At the DFT (PBE) level, HfSnSi₂O₈ (I4̄m2) shows a c13 of 138.2 GPa, a c33 of 436.0 GPa, a c44 of 92.11 GPa, a Poisson's ratio (Hill) of 0.295, a longitudinal wave velocity of the polycrystalline aggregate of 7.319 km s⁻¹ and a polycrystalline transverse sound velocity of 3.947 km s⁻¹.

According to DFT (PBEsol), Zr₂CB (P4/mmm) (on the lattice of Zr2CN) has a c13 of 123.4 GPa, a c33 of 601.3 GPa, a c44 of 114.7 GPa, a Poisson's ratio (Hill) of 0.270, a longitudinal wave velocity of the polycrystalline aggregate of 8.380 km s⁻¹ and a polycrystalline transverse sound velocity of 4.704 km s⁻¹.

At the DFT (LDA) level, Zn3SeTe2 (I-4m2) shows a c13 of 49.36 GPa, a c33 of 76.54 GPa, a c44 of 31.59 GPa, a Poisson's ratio (Hill) of 0.325, a longitudinal wave velocity of the polycrystalline aggregate of 4.006 km s⁻¹ and a polycrystalline transverse sound velocity of 2.041 km s⁻¹.

At the DFT (PBEsol) level, YBi₂O₄Cl (P4/mmm) shows a c13 of 32.02 GPa, a c33 of 90.78 GPa, a c44 of 22.49 GPa, a Poisson's ratio (Hill) of 0.280, a longitudinal wave velocity of the polycrystalline aggregate of 4.114 km s⁻¹ and a polycrystalline transverse sound velocity of 2.272 km s⁻¹.